formula & symmetry & system & functional & remark & result \\
\hline
Cs5AgO2Te & P4/mmm & neutral vacant O site (Va_O), 36-atom cell & DD-PBE0 & - & theoretical gap between filled and empty levels 1.902 eV \\
ThNiAl(10-10) surface & P-62m & 18.0 Å film & HISS+SOC & - & theoretical band gap 0.00 eV \\
Ruddlesden-Popper Ba2ZrO4 & - & substitutional Ca impurity at the Zr site (Ca_Zr), 1 in 5 & PBEsol & - & net spin moment of the cell 1.908 μB; largest spin moment on one atom 0.314 μB \\
Sc2SiS & Cmcm & neutral vacant Sc site (Va_Sc) (7-fold site), 32-atom cell & PBEsol & - & density of states within about 0.4 eV of the Fermi level 0.472 states/eV per atom \\
TiSn2 & Fddd & neutral Sn vacancy (4-fold site), 36-atom cell, Ti-rich & r2SCAN & - & defect formation energy 1.59 eV \\
SiSbSe3 & - & 2D sheet & HSE06 & - & theoretical widest gap near the Fermi level 1.744 eV; theoretical gap between filled and empty levels 1.744 eV \\
Mg4Pd3In & P4/mmm & Sn substituting for Mg, 1 in 16 & r2SCAN & - & substitution energy 0.41 eV \\
HgZn2SSe2 & I-4m2 & - & PBEsol & without LO-TO splitting & top optical phonon 281 cm⁻¹ \\